Computed values

| Formula | Symmetry | Functional | Result |
|---|---|---|---|
| Y<sub>3</sub>FeB<sub>7</sub> | Cmcm, orthorhombic | r2SCAN | electron occupation of the 4d subshell per yttrium atom 2.0; Y 4d-band center vs. E<sub>F</sub> (occupied states) -3.29 eV; electron occupation of the 3d subshell per iron atom 6.8; Fe 3d-band center vs. E<sub>F</sub> (occupied states) -2.15 eV; electron occupation of the 2p subshell per boron atom 2.5; B 2p-band center vs. E<sub>F</sub> (occupied states) -3.95 eV |
| Ca<sub>6</sub>PuO<sub>8</sub> | Fm-3m, cubic | r²SCAN+U | electron occupation of the 6d subshell per plutonium atom 1.5; occupied Pu 6d band center relative to the valence band maximum -3.98 eV; electron occupation of the 5f subshell per plutonium atom 5.0; occupied Pu 5f band center relative to the valence band maximum -0.90 eV; electron occupation of the 2p subshell per oxygen atom 5.2; occupied O 2p band center relative to the valence band maximum -3.05 eV |
| orthorhombic Sr2PtAgAl4 intermetallic | Amm2 | r2SCAN | electron occupation of the 5d subshell per platinum atom 9.1; Pt 5d-band center vs. E<sub>F</sub> (occupied states) -4.07 eV; electron occupation of the 4d subshell per silver atom 9.7; Ag 4d-band center vs. E<sub>F</sub> (occupied states) -5.97 eV; electron occupation of the 3p subshell per aluminum atom 2.5; Al 3p-band center vs. E<sub>F</sub> (occupied states) -2.71 eV |
| Cs<sub>3</sub>HgSn<sub>4</sub> | Pmmn, orthorhombic | r2SCAN | electron occupation of the 5p subshell per cesium atom 6.0; Cs 5p-band center vs. E<sub>F</sub> (occupied states) -10.55 eV; electron occupation of the 5d subshell per mercury atom 9.9; Hg 5d-band center vs. E<sub>F</sub> (occupied states) -8.05 eV; electron occupation of the 5s subshell per tin atom 1.7; Sn 5s-band center vs. E<sub>F</sub> (occupied states) -7.15 eV |
| Cs<sub>2</sub>CdSnSe<sub>4</sub> | I-42m, tetragonal | r²SCAN+rVV10 | electron occupation of the 5p subshell per cesium atom 6.0; occupied Cs 5p band center relative to the valence band maximum -7.81 eV; electron occupation of the 4d subshell per cadmium atom 10; occupied Cd 4d band center relative to the valence band maximum -7.63 eV; electron occupation of the 5s subshell per tin atom 1.3; occupied Sn 5s band center relative to the valence band maximum -7.41 eV |
| CoO | R-3m, rhombohedral | r²SCAN+U | electron occupation of the 3d subshell per cobalt atom 7.2; occupied Co 3d band center relative to the valence band maximum -2.92 eV; electron occupation of the 2p subshell per oxygen atom 5.3; occupied O 2p band center relative to the valence band maximum -3.70 eV |
| akatoreite (Mn<sub>9</sub>Al<sub>2</sub>Si<sub>8</sub>O<sub>24</sub>(OH)<sub>8</sub>) | - | r²SCAN+U | electron occupation of the 3d subshell per manganese atom 5.2; occupied Mn 3d band center relative to the valence band maximum -2.39 eV; electron occupation of the 3p subshell per aluminum atom 0.7; occupied Al 3p band center relative to the valence band maximum -5.99 eV; electron occupation of the 1s subshell per hydrogen atom 0.3; occupied H 1s band center relative to the valence band maximum -7.60 eV |
| V3Mo2Cr | Cmmm | r2SCAN | electron occupation of the 3d subshell per vanadium atom 3.9; V 3d-band center vs. E<sub>F</sub> (occupied states) -1.49 eV; electron occupation of the 4d subshell per molybdenum atom 5.3; Mo 4d-band center vs. E<sub>F</sub> (occupied states) -2.44 eV; electron occupation of the 3d subshell per chromium atom 5.1; Cr 3d-band center vs. E<sub>F</sub> (occupied states) -1.75 eV |
| YAlH6 | R-3m | r2SCAN | electron occupation of the 4d subshell per yttrium atom 1.9; occupied Y 4d band center relative to the valence band maximum -2.80 eV; electron occupation of the 3p subshell per aluminum atom 1.8; occupied Al 3p band center relative to the valence band maximum -3.56 eV; electron occupation of the 1s subshell per hydrogen atom 1.2; occupied H 1s band center relative to the valence band maximum -2.95 eV |
| EuCoGe<sub>3</sub> | I4mm, tetragonal | r2SCAN | electron occupation of the 4s subshell per germanium atom 1.4; Ge 4s-band center vs. E<sub>F</sub> (occupied states) -8.47 eV; electron occupation of the 4p subshell per germanium atom 2.6; Ge 4p-band center vs. E<sub>F</sub> (occupied states) -3.29 eV |
| Sr<sub>2</sub>NpHfO<sub>6</sub> | C2/m, monoclinic | r²SCAN+U | electron occupation of the 2p subshell per oxygen atom 5.0; occupied O 2p band center relative to the valence band maximum -3.19 eV |
| Nb2VSb | Ama2 | r2SCAN | electron occupation of the 5p subshell per antimony atom 3.4; Sb 5p-band center vs. E<sub>F</sub> (occupied states) -4.27 eV |
| ordered Cs<sub>0.25</sub>K<sub>0.5</sub>Li<sub>0.25</sub>Br | Cmcm, orthorhombic | r²SCAN+rVV10 | electron occupation of the 5p subshell per cesium atom 6.0; occupied Cs 5p band center relative to the valence band maximum -6.55 eV; electron occupation of the 3p subshell per potassium atom 6.0; occupied K 3p band center relative to the valence band maximum -11.41 eV; electron occupation of the 4p subshell per bromine atom 5.8; occupied Br 4p band center relative to the valence band maximum -0.71 eV |
| Ca<sub>2</sub>EuAsCl<sub>3</sub> | P4/mmm, tetragonal | r²SCAN+rVV10 | electron occupation of the 4p subshell per arsenic atom 4.7; As 4p-band center vs. E<sub>F</sub> (occupied states) -2.67 eV; electron occupation of the 3p subshell per chlorine atom 5.6; Cl 3p-band center vs. E<sub>F</sub> (occupied states) -6.01 eV |
| KCu<sub>4</sub>(PO<sub>4</sub>)<sub>3</sub> | P-1, triclinic | r²SCAN+U | electron occupation of the 3p subshell per potassium atom 6.0; occupied K 3p band center relative to the valence band maximum -11.20 eV; electron occupation of the 3d subshell per copper atom 9.2; occupied Cu 3d band center relative to the valence band maximum -3.31 eV; electron occupation of the 3p subshell per phosphorus atom 1.0; occupied P 3p band center relative to the valence band maximum -5.31 eV |
| Sc<sub>2</sub>Pd<sub>6</sub>B | P4/mmm, tetragonal | r2SCAN | electron occupation of the 3d subshell per scandium atom 1.6; Sc 3d-band center vs. E<sub>F</sub> (occupied states) -3.43 eV; electron occupation of the 4d subshell per palladium atom 9.3; Pd 4d-band center vs. E<sub>F</sub> (occupied states) -3.95 eV; electron occupation of the 2p subshell per boron atom 2.5; B 2p-band center vs. E<sub>F</sub> (occupied states) -5.20 eV |
| Li2Pb3CeSe6 | C2/m | r²SCAN+rVV10 | electron occupation of the 4p subshell per selenium atom 4.7; occupied Se 4p band center relative to the valence band maximum -2.11 eV |
| VCu<sub>5</sub>Au<sub>6</sub> | Immm, orthorhombic | r2SCAN | electron occupation of the 3d subshell per vanadium atom 3.9; V 3d-band center vs. E<sub>F</sub> (occupied states) -1.54 eV; electron occupation of the 3d subshell per copper atom 9.8; Cu 3d-band center vs. E<sub>F</sub> (occupied states) -2.54 eV; electron occupation of the 5d subshell per gold atom 9.7; Au 5d-band center vs. E<sub>F</sub> (occupied states) -4.90 eV |
| weberite Pb<sub>2</sub>Sb<sub>2</sub>O<sub>7</sub> | Ima2, orthorhombic | r2SCAN | electron occupation of the 6s subshell per lead atom 1.9; occupied Pb 6s band center relative to the valence band maximum -5.33 eV; electron occupation of the 6p subshell per lead atom 0.9; occupied Pb 6p band center relative to the valence band maximum -3.33 eV; electron occupation of the 5s subshell per antimony atom 0.7; occupied Sb 5s band center relative to the valence band maximum -8.75 eV |
| Cs3SnPS7 | P-1 | r²SCAN+rVV10 | electron occupation of the 5p subshell per cesium atom 6.0; occupied Cs 5p band center relative to the valence band maximum -7.38 eV; electron occupation of the 5s subshell per tin atom 1.2; occupied Sn 5s band center relative to the valence band maximum -7.75 eV; electron occupation of the 5p subshell per tin atom 2.0; electron occupation of the 3p subshell per phosphorus atom 2.8 |
| Ba<sub>2</sub>CaPt<sub>4</sub>Sn<sub>3</sub> | P-4m2, tetragonal | r2SCAN | electron occupation of the 5p subshell per tin atom 3.1; Sn 5p-band center vs. E<sub>F</sub> (occupied states) -2.95 eV |
| Cs<sub>4</sub>UO<sub>2</sub>(PO<sub>4</sub>)<sub>2</sub> | P4<sub>2</sub>/nmc, tetragonal | r2SCAN | electron occupation of the 5p subshell per cesium atom 5.9; occupied Cs 5p band center relative to the valence band maximum -6.53 eV; electron occupation of the 6d subshell per uranium atom 1.7; occupied U 6d band center relative to the valence band maximum -3.74 eV; electron occupation of the 5f subshell per uranium atom 2.5; occupied U 5f band center relative to the valence band maximum -2.15 eV |
| C<sub>12</sub>H<sub>22</sub>N<sub>10</sub>O<sub>8</sub> | P-1, triclinic | r²SCAN+rVV10 | electron occupation of the 2p subshell per nitrogen atom 2.9; occupied N 2p band center relative to the valence band maximum -5.61 eV |
| RbNaAgBi | P2<sub>1</sub>/m, monoclinic | r²SCAN+rVV10 | electron occupation of the 4p subshell per rubidium atom 6.0; occupied Rb 4p band center relative to the valence band maximum -12.12 eV; electron occupation of the 4d subshell per silver atom 9.9; occupied Ag 4d band center relative to the valence band maximum -4.21 eV; electron occupation of the 6s subshell per bismuth atom 1.8; occupied Bi 6s band center relative to the valence band maximum -10.01 eV |
| Ir2Ge5 | C2/c | r2SCAN | electron occupation of the 5d subshell per iridium atom 8.0; Ir 5d-band center vs. E<sub>F</sub> (occupied states) -3.35 eV; electron occupation of the 4s subshell per germanium atom 1.4; Ge 4s-band center vs. E<sub>F</sub> (occupied states) -8.64 eV; electron occupation of the 4p subshell per germanium atom 2.6; Ge 4p-band center vs. E<sub>F</sub> (occupied states) -4.05 eV |
| C<sub>14</sub>H<sub>8</sub>CuN<sub>4</sub>S<sub>2</sub> | C2/c, monoclinic | r²SCAN+rVV10 | electron occupation of the 1s subshell per hydrogen atom 0.7; occupied H 1s band center relative to the valence band maximum -6.43 eV; electron occupation of the 3p subshell per sulfur atom 4.3; occupied S 3p band center relative to the valence band maximum -2.09 eV |
| Pa<sub>2</sub>I<sub>8</sub>Cl | C2/m, monoclinic | r²SCAN+rVV10 | electron occupation of the 6d subshell per protactinium atom 2.6; electron occupation of the 5f subshell per protactinium atom 1.7; occupied Pa 5f band center relative to the valence band maximum -1.50 eV; electron occupation of the 5p subshell per iodine atom 5.1; occupied I 5p band center relative to the valence band maximum -2.31 eV; electron occupation of the 3p subshell per chlorine atom 5.2 |
| ordered K<sub>1.5</sub>Na<sub>0.5</sub>S | Ibam, orthorhombic | r²SCAN+rVV10 | electron occupation of the 3p subshell per potassium atom 6.0; occupied K 3p band center relative to the valence band maximum -13.23 eV; electron occupation of the 3p subshell per sulfur atom 5.4; occupied S 3p band center relative to the valence band maximum -0.41 eV |
| NaTlFeBr5 | C2/c | r²SCAN+U+rVV10 | electron occupation of the 6s subshell per thallium atom 2.0; occupied Tl 6s band center relative to the valence band maximum -3.22 eV; electron occupation of the 6p subshell per thallium atom 0.8; electron occupation of the 3d subshell per iron atom 5.9; occupied Fe 3d band center relative to the valence band maximum -5.81 eV; electron occupation of the 4p subshell per bromine atom 5.5 |
| MgS | F-43m, cubic | r2SCAN | electron occupation of the 3p subshell per sulfur atom 5.5; occupied S 3p band center relative to the valence band maximum -1.24 eV |
| SmMn<sub>2</sub>O<sub>5</sub> | Pbam, orthorhombic | r²SCAN+U | electron occupation of the 5d subshell per samarium atom 1.2; occupied Sm 5d band center relative to the valence band maximum -3.44 eV; electron occupation of the 3d subshell per manganese atom 4.8; occupied Mn 3d band center relative to the valence band maximum -3.71 eV; electron occupation of the 2p subshell per oxygen atom 5.0; occupied O 2p band center relative to the valence band maximum -2.99 eV |
| Sc<sub>3</sub>Ag<sub>2</sub>Ga<sub>3</sub> | Cmcm, orthorhombic | r2SCAN | electron occupation of the 3d subshell per scandium atom 1.8; Sc 3d-band center vs. E<sub>F</sub> (occupied states) -1.65 eV; electron occupation of the 4d subshell per silver atom 9.7; Ag 4d-band center vs. E<sub>F</sub> (occupied states) -5.53 eV; electron occupation of the 4s subshell per gallium atom 1.2; Ga 4s-band center vs. E<sub>F</sub> (occupied states) -6.63 eV |